Simulation summary

At the PET-OMat-S (machine-learned potential) level, Pt in Fm-3m (+3% uniaxial strain along [001]) shows an elastic strain energy of 3.921 meV atom⁻¹ and a uniaxial normal stress (compression negative) of 2.770 GPa.
According to PET-OMat-S (machine-learned potential), BaRuAs in P4/nmm (-1% biaxial strain in the (001) plane) has an elastic strain energy of 1.979 meV atom⁻¹ and an average in-plane stress (tensile positive) of -1.054 GPa.
At the PBEsol level, TiO₂(B) (applied [001]–[010] shear of +1.5%) shows an elastic strain energy of 0.488 meV atom⁻¹ and a τ_shear of 0.883 GPa.
At the LAK level, CuAlSnSe₄ in I4̄ (ε_biax = -1% in the (001) plane) shows an elastic strain energy of 1.082 meV atom⁻¹ and an average in-plane stress (tensile positive) of -0.571 GPa.
According to PET-OMAD-S+D3(BJ) (machine-learned potential), Li6S2Se in I4/mmm (+1.5% biaxial strain in the (001) plane, other dimensions held) has an elastic strain energy of 2.149 meV atom⁻¹ and an average in-plane stress (tensile positive) of 1.478 GPa.
According to PET-OMat-S+D3(BJ) (machine-learned potential), CdMgSSe in R3m (+1.5% biaxial strain in the (0001) plane) has an elastic strain energy of 3.135 meV atom⁻¹ and an average in-plane stress (tensile positive) of 1.314 GPa.
At the PBEsol level, ordered Mg₀.₅Zn₀.₅O in P4/mmm (uniaxially strained by +0.5% along [110]) shows an elastic strain energy of 0.080 meV atom⁻¹ and a uniaxial normal stress (compression negative) of 0.954 GPa.
According to optB86b-vdW, MgBi2Te4 in R-3m (+3.6% shear strain between [0001] and [1-100]) has an elastic strain energy of 3.390 meV atom⁻¹ and a τ_shear of 0.949 GPa.
According to AM05+SOC, LiBiOSe in P4/nmm (under biaxial strain of -2.25% in the (001) plane, other dimensions fixed) has an elastic strain energy of 11.04 meV atom⁻¹ and an average in-plane stress (tensile positive) of -4.599 GPa.
At the r²SCAN+D3(BJ) level, InSiS₃ in P3̄1m (ε_biax = +0.5% in the (0001) plane) shows an elastic strain energy of 0.557 meV atom⁻¹ and an average in-plane stress (tensile positive) of 0.813 GPa.
According to PBEsol, In2SnS in I-42d (+2.25% uniaxial strain along [110]) has an elastic strain energy of 2.201 meV atom⁻¹ and a uniaxial normal stress (compression negative) of 1.024 GPa.
At the PBEsol+D3(BJ) level, Ba2Ag2SeTeF2 in P4mm (-1.5% biaxial strain in the (100) plane) shows an elastic strain energy of 3.537 meV atom⁻¹ and an average in-plane stress (tensile positive) of -1.618 GPa.
According to PET-OMat-S (machine-learned potential), KNaTiF6 in P312 (+2% biaxial strain in the (10-10) plane) has an elastic strain energy of 1.453 meV atom⁻¹ and an average in-plane stress (tensile positive) of 0.656 GPa.
At the HSE06 level, Mg₂Pd₃Sb in P3̄m1 (ε_biax = +2.4% in the (0001) plane) (remark: doubtful) shows an elastic strain energy of 11.07 meV atom⁻¹.
According to PBEsol, YInO3 in Pnma (+1.6% biaxial strain in the (010) plane) has an elastic strain energy of 4.565 meV atom⁻¹ and an average in-plane stress (tensile positive) of 3.481 GPa.
According to AM05, ordered In₀.₇₅Ga₀.₂₅As in P4̄m2 (ε_biax = +1.5% in the (110) plane) has an elastic strain energy of 2.775 meV atom⁻¹ and an average in-plane stress (tensile positive) of 1.139 GPa.
At the PBEsol+D3 level, B₂PSb in R3m (under biaxial strain of +4.5% in the (112̄0) plane, other dimensions fixed) shows an elastic strain energy of 56.98 meV atom⁻¹ and an average in-plane stress (tensile positive) of 12.36 GPa.
According to PBEsol, ordered Sr₀.₅Ca₀.₅Sc₂O₄ in F4̄3m (ε_biax = +1.5% in the (110) plane) has an elastic strain energy of 4.241 meV atom⁻¹ and an average in-plane stress (tensile positive) of 3.364 GPa.
At the rVV10 level, BiSBr in P2₁/m (ε_biax = +0.8% in the (100) plane) shows an elastic strain energy of 0.466 meV atom⁻¹ and an average in-plane stress (tensile positive) of 0.297 GPa.
At the vdW-DF-C09 level, half-Heusler ScPdSb (ε_biax = +1% in the (001) plane) shows an elastic strain energy of 1.974 meV atom⁻¹ and an average in-plane stress (tensile positive) of 1.488 GPa.
At the SCAN+rVV10 level, CaIrO3-type MgSiO₃ (uniaxially strained by -1% along [010]) shows an elastic strain energy of 1.171 meV atom⁻¹ and a uniaxial normal stress (compression negative) of -4.263 GPa.
At the r²SCAN level, TlCoCl₃ in P6₃/mmc (under biaxial strain of -2.4% in the (101̄0) plane, other dimensions fixed) (remark: doubtful: the cells may be in different spin or electronic states, so their differences needn't come from the stated change) shows an elastic strain energy of 4.278 meV atom⁻¹ and an average in-plane stress (tensile positive) of -1.451 GPa.
At the PBEsol level, ScAlPAs in R3m (ε_biax = +1% in the (112̄0) plane) shows an elastic strain energy of 1.620 meV atom⁻¹ and an average in-plane stress (tensile positive) of 1.093 GPa.
According to PBEsol, hexagonal delafossite YCuO₂ (ε_biax = +1% in the (0001) plane) has an elastic strain energy of 1.805 meV atom⁻¹ and an average in-plane stress (tensile positive) of 1.902 GPa.